formula; method; stretched C-H bond length in the TS geometry (bond breaking) [Å]; transition-state imaginary-mode wavenumber with immobile slab atoms, sign dropped [cm^-1]; Q_ads^TS (Bader, net) [e]; change in forward activation energy on including zero-point energy [eV]
cyclo[C(CHCH)CHCHCHCHCH]* → cyclo[C(CHC)CHCHCHCHCH]* + H* on Ru(10-11); rev-vdW-DF2; 1.57; 734; -0.86; -0.14